SnF4 [Ccce] by r²SCAN+rVV10 => shortest Sn–F distance 2.07 Å
Cs2Ac2HfS6 [C2/m] by r²SCAN+rVV10 => shortest Hf–S distance 2.58 Å, shortest Ac–S distance 2.96 Å, shortest Cs–S distance 3.47 Å
orthorhombic YCuZn₂ [Cmcm] by DFT-r2SCAN => shortest Cu–Zn distance 2.53 Å, shortest Y–Cu distance 2.77 Å
CaThV2O8 [I-4m2] by DFT-r2SCAN => shortest V–O distance 1.71 Å, shortest Th–O distance 2.37 Å, shortest Ca–O distance 2.39 Å
V6SiC3 [P21/m] by DFT-r2SCAN => shortest V–C distance 2.02 Å, shortest V–Si distance 2.39 Å
orthorhombic CrSnF₅ [Immm] by r²SCAN+U => shortest Cr–F distance 1.89 Å, shortest Sn–F distance 2.29 Å
monoclinic PdNpI₆ [C2/m] by r²SCAN+rVV10 => shortest Pd–I distance 2.66 Å, shortest Np–I distance 2.92 Å
hexagonal Y₃RhAg₂In₃ [P6̄2m] by DFT-r2SCAN => shortest Rh–In distance 2.78 Å, shortest Ag–In distance 2.93 Å, shortest Y–Rh distance 3.06 Å
LiCaMnCl5 [C2/c] by r²SCAN+U+rVV10 => shortest Li–Cl distance 2.29 Å, shortest Mn–Cl distance 2.35 Å, shortest Ca–Cl distance 2.66 Å
tetragonal HfCo₄Ge₂ [P4₂/mnm] by DFT-r2SCAN => shortest Co–Ge distance 2.36 Å, shortest Hf–Ge distance 2.82 Å
monoclinic Au₃InSn [P2₁/m] by DFT-r2SCAN => shortest Au–Sn distance 2.73 Å, shortest Au–In distance 2.75 Å
Ti5Ga2Sn2 [P21/c] by DFT-r2SCAN => NN Ga–Ga separation 2.54 Å, shortest Ti–Ga distance 2.54 Å, shortest Ti–Sn distance 2.70 Å